First-principles data

compound; space group; system; functional; remark; highest phonon wavenumber at q = 0 (without LO–TO splitting) [cm-1]
BaMgAu2Al2; P-3m1; -; DFT (r2SCAN); without LO-TO splitting; 296
orthorhombic GaAlAsSb; #26; +1% biaxial strain in the (100) plane; DFT (PBEsol); without LO-TO splitting; 339
hexagonal dinickel germanide (Ni2Ge); #194; +2% biaxial strain in the (0001) plane, other dimensions held; hybrid DFT (HSE06); without LO-TO splitting; 265
monoclinic niobium diphosphide (NbP2); #12; -; DFT (PBEsol); without LO-TO splitting; 437
tetragonal Sc3RhNi2; #123; -; MACE-MPA-0 (machine-learned potential); without LO-TO splitting; 225
LaY2Cu; P4/mmm; -; SevenNet-0 (machine-learned potential); without LO-TO splitting; 136
triclinic CaReBr5Cl; #1; on the lattice of CaMnBr5Cl; rVV10; without LO-TO splitting; 278
Sc2AsN; P4/mmm; -; DFT (r2SCAN); without LO-TO splitting; 392
Ba2AlNbO6; Fm-3m; -; SevenNet-0 (machine-learned potential); without LO-TO splitting; 727
hexagonal zirconium dialuminide (ZrAl2); #191; -4.5% uniaxial strain along [1-100], other dimensions held; HSEsol; without LO-TO splitting; 473
Y2Au2Te; P-6m2; -; DFT (r2SCAN); without LO-TO splitting; 172
tetragonal Ta2NbSb; #131; -; DFT (PBEsol); without LO-TO splitting; 262
tetragonal La2NiGa; #123; -; hybrid DFT (HSE06); without LO-TO splitting; 124
rhombohedral La2Ge2Se; #166; +0.75% shear strain between [0001] and [11-20]; DFT (r2SCAN); without LO-TO splitting; 168
orthorhombic Ta4CN3; #35; -; PET-OMat-S (machine-learned potential); without LO-TO splitting; 664
rhombohedral fluorine (F); #166; at 1.5 GPa; BLYP+D3; without LO-TO splitting; 907